Relaxed structures from a DFT study of the aqueous cleavage of the Si-H bond of SiH2(SiH3)-H (a cluster model of silicon) by water (helped by NH3); 3 further explicit waters

They can include metastable forms and fragments. Learned potentials proposed many of the starting structures.

The reactants' complex (17 H, 1 N, 4 O and 2 Si atoms, singlet), relaxed in B3LYP-D4 in a continuum of water:
24
pbc="F F F"
Si 0.796 -1.879 -0.953
Si -1.167 -1.421 -2.156
H -1.375 0.046 -2.281
O -0.769 1.392 1.173
N -2.436 -0.735 1.418
O 3.168 1.161 0.031
O 0.769 1.998 -1.001
O 1.693 0.929 2.452
H 1.975 -1.331 -1.671
H 0.74 -1.287 0.405
H 0.971 -3.351 -0.821
H -2.351 -2.01 -1.477
H -1.074 -1.999 -3.523
H -1.405 0.603 1.244
H -1.266 2.158 1.498
H -2.968 -0.668 2.289
H -1.919 -1.617 1.459
H -3.121 -0.833 0.665
H 2.349 1.464 -0.434
H 3.756 1.93 0.03
H 0.4 1.62 -1.812
H 0.137 1.748 -0.281
H 0.804 1.089 2.067
H 2.292 0.99 1.677

The products' complex (17 H, 1 N, 4 O and 2 Si atoms, singlet), relaxed in B3LYP-D4 in a continuum of water:
24
pbc="F F F"
Si 1.725 2.798 0.424
Si 1.502 0.659 1.397
H -2.285 1.687 0.947
O 2.087 -2.29 -0.896
N -0.638 0.176 -1.762
O 0.763 -0.392 0.416
O -1.23 -1.936 1.184
O -2.776 -1.576 -1.035
H 2.399 3.756 1.348
H 0.402 3.385 0.064
H 2.532 2.748 -0.829
H 0.772 0.838 2.694
H 2.88 0.211 1.778
H 1.605 -1.586 -0.374
H 1.888 -3.118 -0.435
H -0.927 1.157 -1.813
H -1.479 -0.434 -1.678
H -0.12 -0.063 -2.613
H -0.459 -1.33 0.954
H -0.025 0.008 -0.89
H -1.886 1.047 0.847
H -1.628 -1.552 1.979
H -2.827 -2.42 -1.508
H -2.278 -1.775 -0.2

An intermediate (17 H, 1 N, 4 O and 2 Si atoms, singlet), relaxed in B3LYP-D4 in a continuum of water:
24
pbc="F F F"
Si -1.285 -1.569 -0.822
Si -1.306 -1.741 1.525
H -0.272 -2.542 2.257
O 0.762 2.507 -1.798
N -0.903 2.072 0.44
O 2.326 0.278 -1.985
O 2.242 -0.686 0.541
O -0.118 -0.203 1.655
H -0.611 -2.767 -1.408
H -0.643 -0.377 -1.45
H -2.689 -1.605 -1.333
H -2.254 -2.994 1.363
H -2.322 -0.992 2.332
H 1.358 3.268 -1.721
H 1.357 1.718 -1.885
H -0.862 2.863 1.089
H -1.868 1.971 0.11
H -0.276 2.26 -0.379
H 1.874 -0.353 -2.565
H 2.283 -0.13 -1.08
H 1.35 -0.52 0.972
H 2.386 -1.641 0.614
H 0.071 0.01 2.583
H -0.597 1.175 0.943
